We ran r2SCAN on dicobalt arsenide (Co₂As) (Amm2, no. 38) and found that its electronic DOS at the Fermi energy is 0.60 per eV per atom.
We ran r2SCAN on PdTl₂Rb₂O₆ (C2/m, no. 12) and found that its C44 is 16.1 GPa, its C55 is 21.0 GPa, its C66 is 43.7 GPa, its C15 is -5.7 GPa, its C25 is 0.2 GPa and its C35 is -5.5 GPa.
When WPuRbO₆ (Imma, no. 74) is calculated with r²SCAN shifted to the HSE06 gap, the theoretical optical absorption onset relative to E_g is 0.15 eV, the optical absorption edge at 10 μm⁻¹ (direct transitions only) is 3.00 eV, the coefficient of direct absorption for 589 nm light is 0.00 per μm and the ideal solar conversion efficiency of a 0.5 micron thick PV cell without phonon-assisted absorption is 11.1 %.
We ran r²SCAN+rVV10 on BiAg₂BaP (P4/nmm, no. 129) and found that its bulk modulus B is 63 GPa.
When MnTl₅Br₈ (C2, no. 5) is calculated with r²SCAN+U+rVV10, the ⟨V_Bader⟩(Tl) is 30.3 Å3, the ⟨V_Bader⟩(Mn) is 14.1 Å3 and the ⟨V_Bader⟩(Br) is 35.1 Å3.
When CoMnYB₂ (I4̄m2, no. 119) is calculated with r2SCAN, the 4d orbital population per Y atom (occupied states) is 2.0, the occupied Y 4d band centre relative to E_F is -3.03 eV, the 3d orbital population per Mn atom (occupied states) is 5.7, the occupied Mn 3d band centre relative to E_F is -2.53 eV, the 3d orbital population per Co atom (occupied states) is 7.8 and the occupied Co 3d band centre relative to E_F is -2.19 eV.
When PuNi3-type Ni₃Y is calculated with r2SCAN, the net magnetization is 0.14 T and the degree of spin polarisation at the Fermi energy is -36 %. In experiments on it, the saturation moment per atom is 0.03 μB (magnetic measurement).
When MgCa₂BaCl₈ (P2/m, no. 10) is calculated with r²SCAN+rVV10 shifted to the HSE06 gap, the long-wavelength limit of the optical refractive index n_∞ is 1.68, the high-frequency dielectric constant is 2.82, the real refractive index (589 nm) is 1.70, the birefringence Δn at long wavelengths is 0.027, the optical birefringence at 589 nm is 0.028 and the Abbe coefficient is 46.
We ran r2SCAN on TaBaKO₄ (I4mm, no. 107) and found that its ⟨V_Bader⟩(K) is 17.9 Å3, its ⟨V_Bader⟩(Ba) is 24.1 Å3, its ⟨V_Bader⟩(Ta) is 9.0 Å3 and its ⟨V_Bader⟩(O) is 14.5 Å3.
When Hf₅Ge₂Sb₂ (Cmce, no. 64) is calculated with r2SCAN, the ⟨V_Bader⟩(Hf) is 15.9 Å3, the ⟨V_Bader⟩(Ge) is 22.4 Å3 and the ⟨V_Bader⟩(Sb) is 30.7 Å3.
When MnCaO₂ (Pmmn, no. 59) is calculated with r²SCAN+U, the ⟨q_Bader⟩(Ca) is 1.52 e, the ⟨q_Bader⟩(Mn) is 1.46 e and the ⟨q_Bader⟩(O) is -1.49 e.
When SrLaRh2Al4 (Amm2) is calculated with r2SCAN, the 5d orbital population per La atom (occupied states) is 2.1, the occupied La 5d band centre relative to E_F is -2.25 eV, the 4f orbital population per La atom (occupied states) is 0.2, the occupied La 4f band centre relative to E_F is -1.60 eV, the 4d orbital population per Rh atom (occupied states) is 8.6 and the occupied Rh 4d band centre relative to E_F is -2.73 eV.
When TaF5 (C2/c) is calculated with r²SCAN+rVV10, the electric field gradient V_zz at Ta is 66.6 ×10²¹ V/m², the η_Q(Ta) is 0.03, the absolute value of the nuclear quadrupole coupling constant of tantalum is 5104 MHz and the maximum tantalum nuclear quadrupole resonance (NQR) frequency is 1094 MHz.
We ran r²SCAN+rVV10 on Ba12Pt5Ag (C2/m) and found that its electronic DOS at the Fermi energy is 0.55 per eV per atom.
We ran r2SCAN on Pb₂B₂S₅ (P4₁2₁2, no. 92) and found that its DOS effective mass m_d* of the conduction band is 2.1 m₀, its conduction-band effective DOS at 300 K is 7.7e+19 cm^-3, its energy separation to the next conduction band is 0.00 eV, its hole eff. mass is 1.5 m₀, its valence-band density-of-states effective mass is 2.7 m₀ and its hole effective density of states (Nv) at 300 K is 1.1e+20 cm^-3.
We ran r2SCAN on AuIrRu₂La₆ (R3, no. 146) and found that its ⟨q_Bader⟩(La) is 1.17 e, its ⟨q_Bader⟩(Ru) is -1.77 e, its ⟨q_Bader⟩(Ir) is -1.98 e and its ⟨q_Bader⟩(Au) is -1.52 e.
We ran r2SCAN on PdRhBaSb₂ (P4/nmm, no. 129) and found that its wavelength of the reflectance dip is 450 nm and its R at the reflectance dip is 27 %.
When TaRhB3 (Cmcm) is calculated with r2SCAN, the mean atomic volume is 9.4 Å³ per atom.
When BeAc₂BaS₅ (I4/mcm, no. 140) is calculated with r2SCAN, the ⟨V_Bader⟩(Ba) is 26.7 Å3, the ⟨V_Bader⟩(Be) is 2.0 Å3, the ⟨V_Bader⟩(Ac) is 23.4 Å3 and the ⟨V_Bader⟩(S) is 29.3 Å3.
We ran r²SCAN+rVV10 on C₆H₆Au₂N₄Sn (C2/c, no. 15) and found that its ΔE_hull is 332 meV atom⁻¹, its energy of cohesion is 4.62 eV atom⁻¹, its ρ_calc is 3.73 g cm⁻³ and its DFT+SOC formation energy is 0.152 eV atom⁻¹.
We ran r2SCAN on Pt₃Pd₂Ge₂ (C2/m, no. 12) and found that its electric field gradient V_zz at Pd is -2.60 ×10²¹ V/m², its η_Q(Pd) is 0.23, its absolute value of the nuclear quadrupole coupling constant of palladium is 41.5 MHz, its maximum palladium nuclear quadrupole resonance (NQR) frequency is 12.3 MHz, its electric field gradient V_zz at Ge is 5.48 ×10²¹ V/m² and its η_Q(Ge) is 0.45.
When SnCo₆Sc₁₂ (Im3̄, no. 204) is calculated with r2SCAN, the 5p orbital population per Sn atom (occupied states) is 3.6 and the occupied Sn 5p band centre relative to E_F is -2.40 eV.
We ran r2SCAN on GaAu₂MgCa (I4̄m2, no. 119) and found that its ρλ along the worst axis is 14.2 ×10⁻¹⁶ Ω m².
We ran r2SCAN on rock-salt thorium monocarbide (Fm3̄m, no. 225) and found that its shear modulus of elasticity is 78.1 GPa, its modulus of elasticity is 198 GPa, its Poisson's ratio ν is 0.26, its ρ_calc is 10.5 g cm⁻³, its bulk modulus is 139 GPa and its universal anisotropy index A^U is 0.06. In experiments on it, the density is 10.67 g/cm³ (NaCl type, X-ray density) and the bulk modulus is 125 GPa.
When ZnNiCa (C2/m, no. 12) is calculated with r2SCAN, the shortest Ni–Ni distance is 2.39 angstrom, the shortest Ni–Zn bond length is 2.42 angstrom and the shortest Ca–Ni bond length is 2.78 angstrom.
We ran r²SCAN+U shifted to the HSE06 gap on Fe₂NdBaO₅ (P4/mmm, no. 123) and found that its n_o(589 nm) is 2.39 and its refractive index n in the crystallographic c direction at λ = 589 nm is 0.76.
When AuHf₂C (P6₃/mmc, no. 194) is calculated with r2SCAN, the C11 is 287 GPa, the C12 is 106 GPa, the C13 is 114 GPa, the C33 is 275 GPa and the C44 is 40.2 GPa.
When Ag₂Mg₂Ba (I4/mmm, no. 139) is calculated with r2SCAN, the ε″ (interband, 3 eV) is 3.9 and the ε″ (interband, 5 eV) is 2.5.
We ran r2SCAN on Sn₂MgLa (P4/mmm, no. 123) and found that its ε″ (interband, 3 eV) is 10 and its ε″ (interband, 5 eV) is 7.0.
We ran r2SCAN on GaPd₆Se₂ (I4mm, no. 107) and found that its electric field gradient V_zz at Ga is -1.14 ×10²¹ V/m², its η_Q(Ga) is 0.00, its absolute value of the nuclear quadrupole coupling constant of gallium is 4.73 MHz and its maximum gallium nuclear quadrupole resonance (NQR) frequency is 2.36 MHz.
When Np₃URb₃Se₈ (R3̄m, no. 166) is calculated with HSE06, the theoretical lowest direct bandgap is 1.83 eV.
When La2CuIrO6 (C2/m) is calculated with r2SCAN, the DOS effective mass m_d* of the conduction band is 5.2 m₀, the conduction-band effective DOS at 300 K is 3e+20 cm^-3, the ΔE to next CB (same spin) is 0.38 eV, the hole eff. mass is 6.1 m₀, the valence-band density-of-states effective mass is 6.7 m₀ and the hole effective density of states (Nv) at 300 K is 4.3e+20 cm^-3.